DFT results

Crystal & Space group & Functional & Remark & Formation enthalpy [eV atom⁻¹] \\
\hline
LuAlTa$_2$O$_8$ & P2/m & r²SCAN & - & -3.27 \\
Ta$_2$GaB & P6$_3$/mmc & N12 & - & -0.64 \\
In$_5$P$_4$Sb & I$\bar{4}$ & PET-OMat-S (machine-learned potential) & - & -0.19 \\
AgAl$_4$Si & I4$_1$/amd & BLYP & doubtful: it includes the strain energy of another functional's geometry & 0.00 \\
VTiSiC3 & P3m1 & vdW-DF2 & - & -0.17 \\
Li$_2$InBiTe$_4$ & P2/m & r²SCAN & - & -0.63 \\
ZrMoN & P31m & vdW-DF-C09 & doubtful: it includes the strain energy of another functional's geometry & -1.17 \\
Ti$_2$TaBi & P4/mmm & HSE & doubtful: it includes the strain energy of another functional's geometry & -0.13 \\
Pb$_2$Cd$_2$S$_3$Te & Pm & GGA-PBEsol & - & -0.44 \\
LaAuPb & P63mc & DFT-LDA & doubtful: it includes the strain energy of another functional's geometry & -0.75 \\
TiZrSn$_2$P$_2$ & P4mm & r²SCAN & - & -0.42 \\
AuGa$_2$AlSb$_4$ & C2/m & GGA-PBEsol & - & 0.03 \\
Mn$_2$FeSi & Pmmm & optB86b-vdW & doubtful: it includes the strain energy of another functional's geometry & -0.30 \\
pseudocubic Si$_3$P$_4$ & P$\bar{4}$3m & DFT-LDA & - & -0.14 \\
KRbLaYTe4 & P2/m & MACE-MPA-0 (machine-learned potential) & - & -1.47 \\
CdZn6Se7 & R3m & MACE-MPA-0 (machine-learned potential) & - & -0.70 \\
Ti$_2$Pt$_2$TlSb & I$\bar{4}$2d & PET-OMat-S (machine-learned potential) & - & -0.62 \\
AgCuGa & P$\bar{6}$m2 & GGA-PBEsol & - & -0.03 \\
CdIn$_2$SiO$_6$ & R$\bar{3}$ & HSE & - & -1.74 \\
Mg$_3$InAlS$_6$ & R3m & PET-OMat-S+D3(BJ) (machine-learned potential) & - & -1.13 \\
Pb$_4$S$_2$SeTe & C2/m & PET-OMat-S (machine-learned potential) & - & -0.50 \\
Zr$_2$TiVN$_4$ & I4/mmm & GGA-PBEsol & not the ground state & -1.62 \\
Mg$_3$SnTe$_4$ & P4/mmm & vdW-DF & - & -0.72 \\
NbNi$_2$Mg & P4/mmm & SevenNet-0 (machine-learned potential) & - & -0.27 \\
Ga$_6$PAs$_3$Sb$_2$ & P3m1 & GGA-PBEsol & - & -0.21 \\
RbNaPtF6 & P312 & GGA-PBEsol & - & -2.12 \\
Ga$_2$Al$_2$P$_3$As & Pmm2 & r²SCAN & - & -0.60 \\
AgPd$_3$Al$_3$ & Imm2 & r2SCAN+D3(BJ) & - & -0.62 \\
Ti$_2$WAl$_3$ & Cmmm & r²SCAN & - & -0.33 \\
Ga$_2$Al$_5$P$_7$ & R3m & AM05 & doubtful: it includes the strain energy of another functional's geometry & -0.50 \\
AgFeSb & P4/nmm & HSE & - & 0.02 \\
WMoRu3Ag3 & Amm2 & HSE & - & 0.48 \\